Computed values

When rhombohedral Pb$_{3}$SnMgTe$_{5}$ (R3m, no. 160) (-1% [11-20] uniaxial strain) is calculated with LDA, the electron effective mass is 0.18 mₑ. When rhombohedral ordered Cd$_{0.8}$Zn$_{0.2}$S (R3m, no. 160) (+2.4% (0001) biaxial strain) is calculated with Stillinger-Weber (force field), the strain energy per atom is 12.00 meV/atom and the mean in-plane stress σ$_{∥}$ (positive = tensile) is 3.283 GPa. When K2SnBr6 (I4/m) is calculated with HSE06, the calculated VBM–CBM gap is 2.89 eV. We ran MACE-MPA-0 (machine-learned potential) on wurtzite-derived Mg$_{2}$PN$_{3}$ (-0.75% [001] uniaxial strain) and found that its strain energy per atom is 0.316 meV/atom and its uniaxial stress σ (positive in tension) is -1.212 GPa. When rhombohedral Zn$_{3}$InBiSe$_{6}$ (R3, no. 146) is calculated with r²SCAN (remark: doubtful), the m$_{h}$* (harmonic average over directions) is 0.724 mₑ. When monoclinic NiN$_{4}$H$_{6}$O$_{4}$ (C2/m, no. 12) (at a pressure of 4 GPa) is calculated with r2SCAN+rVV10, the a is 6.076 Å, the b lattice parameter is 8.263 Å, the unit cell dimension c is 4.517 Å, the crystal density is 2.710 g/cm3, the average nearest-neighbor distance is 1.169 Å and the shortest Ni nearest-neighbour distance is 1.878 Å. We ran r²SCAN on rhombohedral ordered Cd$_{0.25}$Hg$_{0.75}$S (R3m, no. 160) (-1.2% [11-20] uniaxial strain) and found that its mean transverse normal strain is 0.445 %. We ran PBEsol on low-cristobalite AlPO$_{4}$ (C222$_{1}$, no. 20) and found that its relative energy E$_{rel}$ (reference: P6422 structure) is -8.12 meV/atom.